Calculated properties

| compound | space group | system | theory | quadrupole coupling eQVzz/h of ⁶⁷Zn [MHz] | net spin on the atom (in its Voronoi cell) [electrons] |
|---|---|---|---|---|---|
| wurtzite ZnO | P63mc | N on O's site next to N on O's site, charge -1, spin 1/2, about Cs symmetry, nucleus: Zn with 1 N at 1.93 Å and 3 O at 2.00 to 2.02 Å, 1.93 Å from the atom with the most spin | PBEsol on HSE06 geometries | -17.8 | 0.009 |